{"compound": "interstitial oxygen near the interface between amorphous HfO2 and the underlying amorphous InGa3Zn2O8", "system": "0.2 Å into the amorphous InGa3Zn2O8 from interface 1, bonded to 1 Hf + 1 O + 1 Zn at charge 0, bonded to 1 Hf + 1 In + 1 Zn at charge -2", "method": "HISS", "remark": "one site in one model; includes a wider rearrangement of the stack; the defect moves or rebonds away from this site; not converged with the cell's size; its depth differs with its charge; the same calculation in HSE06 missed its lab check", "thermodynamic transition level ε(0/-2) relative to the valence band maximum of amorphous InGa3Zn2O8 [eV]": 2.50}
{"compound": "V_O with added N near the a-Al2O3/a-InGa3Zn2O8 interface", "system": "0.8 Å into the amorphous InGa3Zn2O8 from interface 2", "method": "DFT-r2SCAN", "remark": "one site in one model; one charge is only metastable; the glass itself may hold the carrier; the passivant doesn't stay bonded at the defect; includes a wider rearrangement of the stack; an unsure charge correction; the same calculation in HSE06 missed its lab check", "thermodynamic transition level ε(+4/+3) relative to the valence band maximum of amorphous InGa3Zn2O8 [eV]": 1.99}